* SrH2PbO2Br2 (space group Cm), (010) surface, 10.1 Å film: TM (remark: doubtful: it includes the strain energy of another functional's geometry) surface energy 0.54 J/m²
* Ti$_6$CN$_2$ (space group No. 136), (001)-oriented surface, d$_{slab}$ = 13.7 Å: r2SCAN+D3(BJ)-ATM surface energy 3.16 J/m²
* SrNi4P2 (space group P42/mnm), (001) surface, 5.2 Å film: r2SCAN+rVV10 surface energy 1.58 J/m²
* Nb$_3$In (space group No. 123), (110)-oriented surface, d$_{slab}$ = 9.6 Å: HSE12s (remark: doubtful: it includes the strain energy of another functional's geometry) surface energy 2.02 J/m²
* Pt4Cu5Al (space group P-1), (100) surface, 8.4 Å film: WC (remark: doubtful: it includes the strain energy of another functional's geometry) surface energy 2.03 J/m²
* PuNiC2 (space group Amm2), (010) surface, 6.8 Å film: HSE03 (remark: doubtful: it includes the strain energy of another functional's geometry) surface energy 1.90 J/m²
* Y$_6$C$_2$N (space group No. 12), (010)-oriented surface, d$_{slab}$ = 7.1 Å: LDA (remark: doubtful: it includes the strain energy of another functional's geometry) surface energy 1.57 J/m²
* MgSc2Hf (space group R-3m), (11-20) surface, 11.1 Å film: HSE (remark: doubtful: it includes the strain energy of another functional's geometry) surface energy 1.37 J/m²
* Ba3Ag2Sn2 (space group C2/m), (001) surface, 7.8 Å film: r2SCAN+SOC (remark: doubtful: it includes the strain energy of another functional's geometry) surface energy 0.61 J/m²
* Ir$_2$PtNiAl$_4$ (space group No. 99), (110)-oriented surface, d$_{slab}$ = 10.4 Å: BLYP (remark: doubtful: it includes the strain energy of another functional's geometry) surface energy 0.99 J/m²
* Zn3SSeTe (space group Imm2, orthorhombic), (100) surface, 4.0 Å film: r²SCAN surface energy 0.31 J/m²
* KLi2LuSb2 (space group P-3m1), (11-20) surface, 11.5 Å film: rMS-RPBEl (remark: doubtful: it includes the strain energy of another functional's geometry) surface energy 0.42 J/m²
* SrAg$_3$Ga$_2$ (space group No. 12), (110)-oriented surface, d$_{slab}$ = 12.4 Å: r²SCAN surface energy 0.90 J/m²
* SrCa$_2$Ga$_2$ (space group No. 127), (100)-oriented surface, d$_{slab}$ = 12.3 Å: MACE-MPA-0 (machine-learned potential) surface energy 0.56 J/m²
* Ba$_2$Nb$_2$O$_7$ (space group No. 12), (110)-oriented surface, d$_{slab}$ = 6.2 Å: GGA-PBEsol surface energy 0.46 J/m²
* SrY$_4$In$_5$ (space group No. 123), (101)-oriented surface, d$_{slab}$ = 11.1 Å: r2SCAN+SOC (remark: doubtful: it includes the strain energy of another functional's geometry) surface energy 1.09 J/m²
* PtNi$_2$Si$_3$ (space group No. 160), (11$\bar{2}$0)-oriented surface, d$_{slab}$ = 7.4 Å: GGA-PBEsol (remark: doubtful: the cells may differ in a second way, such as a distortion that only some of them made, so their differences needn't come from the stated change) surface energy 1.62 J/m²
* Fe$_3$Ni$_4$ (space group No. 71), (110)-oriented surface, d$_{slab}$ = 10.1 Å: LDA (remark: doubtful: it includes the strain energy of another functional's geometry) surface energy 3.00 J/m²
* ScAgGa (space group No. 71), (100)-oriented surface, d$_{slab}$ = 4.5 Å: HISS (remark: doubtful: it includes the strain energy of another functional's geometry) surface energy 1.30 J/m²
* Ta$_2$NbCo$_9$ (space group No. 166), (0001)-oriented surface, d$_{slab}$ = 18.5 Å: GGA-PBEsol surface energy 3.02 J/m²
* LiFeSn$_2$O$_6$ (space group No. 15), (001)-oriented surface, d$_{slab}$ = 11.0 Å: PET-OMat-S (machine-learned potential) (remark: not the ground state) surface energy 1.00 J/m²
* TaVGe (space group P4/nmm), (100) surface, 8.9 Å film: GGA-PBEsol surface energy 2.67 J/m²
* Np$_2$Pt$_2$In (space group No. 127), (100)-oriented surface, d$_{slab}$ = 3.8 Å: r²SCAN (remark: doubtful: it includes the strain energy of another functional's geometry) surface energy 1.34 J/m²
* Pb$_3$CdS$_2$Se$_2$ (space group No. 166), (10$\bar{1}$0)-oriented surface, d$_{slab}$ = 6.0 Å: GGA-PBEsol surface energy 0.45 J/m²